Calculated properties

| Compound | System | Theory | Remark | Result |
|---|---|---|---|---|
| a-SiO2 (4.1 OH/nm²) | Cl atom (in Cl2Mo; bonded to Mo; Cl-Mo 2.24 Å) of the adsorbed product of the step O-H* + (O)2MoCl3* → (O)3MoCl2* + HCl (earlier: MoCl5 binds at O-H and loses Cl as HCl, then the grafted group loses Cl as HCl to another O-H), adsorbate coverage of 0.69 per nm² | r2SCAN ΔSCF on r2SCAN+rVV10 geometries | its lab check passed, but had no case like this; one small patch, and a learned potential made the glass; the surface is metastable, as it has a lower form; the product may have lower forms | binding energy E_b of the chlorine 2p3/2 level with respect to the vacuum level of the surface without adsorbates (calibrated to one measured line) 205.41 eV |
| pristine TiN(100) | Cl atom (bonded to Sn, and to Ti of the surface; one of 4 alike) of intact adsorbed SnCl4, adsorbate coverage of 0.86 per nm² | r2SCAN ΔSCF on r2SCAN+rVV10 geometries | its lab check passed, but had no case like this | E_B(Cl 2p3/2) (E_F = 0, calibrated to one experimental line) 198.95 eV |
| monoclinic HfO2(001) hydroxylated to 7.6 bridged OH groups/nm² | Cl atom (in Cl5Si2; bonded to Si, and to Hf of the surface; accepting an H bond from O) of the adsorbed product of the step O-H* + Si2Cl6 → O-Si(SiCl3)Cl2* + HCl (SiCl3 = trichlorosilyl), adsorbate coverage of 0.95 per nm² | HSE06 ΔSCF on r2SCAN+rVV10 geometries | its lab check passed, but had no case like this; the product may have lower forms | binding energy E_b of the chlorine 2p3/2 level with respect to the vacuum level of the surface without adsorbates (calibrated to one measured line) 203.93 eV |